We ran r2SCAN+D3(BJ) on ordered Na1.5Li0.5BeS2 (Cm, #8) (remark: doubtful: it includes the strain energy of another functional's geometry) and found that its mixing enthalpy with respect to Ibam Na2BeS2 and Ibam Li2BeS2 is 14.98 meV per atom.

We ran r2SCAN+D3(BJ) on ordered Na0.5Li1.5BeS2 (Cm, #8) (remark: doubtful: it includes the strain energy of another functional's geometry) and found that its mixing enthalpy with respect to Ibam Na2BeS2 and Ibam Li2BeS2 is 16.41 meV per atom.